| formula | symmetry | functional | remark | ΔE_f [eV atom⁻¹] | experiment |
|---|---|---|---|---|---|
| CaSiSr | F-43m | r2SCAN | - | -0.48 | - |
| CY2 electride | - | MS-B86bl | doubtful: it includes the strain energy of another functional's geometry | -0.38 | - |
| Y2RhNiAl | Imm2 | LDA | doubtful: it includes the strain energy of another functional's geometry | -0.71 | - |
| CHf4N3 | P4/mmm | r²SCAN+D3(BJ)+SOC | doubtful: it includes the strain energy of another functional's geometry | -1.79 | - |
| Ga2Ge2O7 | C2/m | PBEsol | - | -1.75 | - |
| O3Pu2 | P-3m1 | MACE-MPA-0 (machine-learned potential) | - | -3.22 | formation enthalpy -1715.4 kJ/mol (beta) |
| C4Hf6NZr2 | C2/m | BEEF-vdW | doubtful: it includes the strain energy of another functional's geometry | -0.93 | - |
| Y2HfZrZn12 | P-6m2 | HSE06 | doubtful: it includes the strain energy of another functional's geometry | -0.27 | - |
| La4Cu8Ge2SbP5 | Fmm2 | MACE-MPA-0 (machine-learned potential) | - | -0.67 | - |
| ReCoSi | P-62m | MACE-MPA-0 (machine-learned potential) | - | -0.31 | - |
| IrLa8RuZn6 | Cmmm | SOGGA | doubtful: it includes the strain energy of another functional's geometry | -0.24 | - |
| In2Te | C2/m | optB88-vdW | doubtful: it includes the strain energy of another functional's geometry | -0.19 | In2Te (phase not stated): formation enthalpy -19 kcal/mol, or -0.275 eV/atom (298 K) |
| F4H2SrTe | P-1 | SevenNet-0 (machine-learned potential) | doubtful | -1.83 | - |
| Al6CN5Ti12 | P-31m | rMS-RPBEl | - | -1.07 | - |
| Al3Ga7 | C2/m | r2SCAN | - | 0.12 | - |
| Br6Ca2Mn | C2/m | HSE06 | doubtful: it includes the strain energy of another functional's geometry | -1.96 | - |
| AlAsGa2N2 | Imm2 | MACE-MPA-0 (machine-learned potential) | doubtful: it relaxed to a cell whose proportions differ from the given one's by over 8% | -0.46 | - |
| Ag2GaSr2 | C2/c | optB88-vdW | doubtful: it includes the strain energy of another functional's geometry | -0.43 | - |
| Pd3PtSe8 | C2/m | r²SCAN+D3(BJ) | - | -0.35 | - |
| Ge5Si6Sn5 | Cm | PBEsol | - | 0.13 | - |
| Hf3SSe9Zr2 | Cm | r²SCAN+rVV10 | doubtful: it includes the strain energy of another functional's geometry | -1.58 | - |
| Al3InP2Sb2 | C2 | PBEsol | - | -0.26 | - |
| Ag4Cu | I4/m | SevenNet-0 (machine-learned potential) | - | 0.06 | - |
| NaZn2AlSeS3 | Cm | SCAN+rVV10 | - | -1.11 | - |
| Al3As2Ga3PSb3 | Cm | mBEEF | doubtful: it includes the strain energy of another functional's geometry | -0.35 | - |
| AgS4TiY | Imma | HSE06 | - | -1.47 | - |
| Zr5Pt | Cmmm | PBEsol | - | -0.34 | - |
| Hf3K4S8Ti | R-3m | PBEsol | - | -1.51 | - |
| As8InPbSi2Zn4 | Amm2 | PET-OMat-S (machine-learned potential) | - | -0.13 | - |
| GaNi2Sc | Fm-3m | PBEsol | - | -0.60 | - |
| CaGa4O7 | C2/c | WC | doubtful: it includes the strain energy of another functional's geometry | -2.03 | - |
| BiCuSnTe3 | P21/m | r2SCAN | doubtful: it includes the strain energy of another functional's geometry | -0.15 | - |